DFT results

diamond (Fd-3m) with Bi on 1.56% of the C sites (2.8×10²¹ cm⁻³), periodic array of neutral dopants, at the undoped r2SCAN lattice, no spin-orbit coupling by HSE06 on r2SCAN geometries (remark: this method missed its lab check) → calculated change in the band gap (undoped host with as many electrons in jellium) -0.071 eV, optical effective mass (undoped host with as many electrons in jellium) 0.419 m_e, unscreened plasma energy (undoped host with as many electrons in jellium) 3.02 eV
Pmc21 MgZnO2 doped with 1.3×10^21 cm^-3 In on Mg sites (6.25% substitution), non-SOC calculation, ordered alloy host at its undoped r2SCAN lattice constants, periodic neutral impurity array by LAK on r2SCAN geometries (remark: the same calculation in HSE06 missed its lab check) → calculated change in the band gap (undoped host with as many electrons in jellium) -0.011 eV, rise of the absorption edge (undoped host with as many electrons in jellium) 1.085 eV, optical effective mass (undoped host with as many electrons in jellium) 0.504 m_e, unscreened plasma energy (undoped host with as many electrons in jellium) 1.90 eV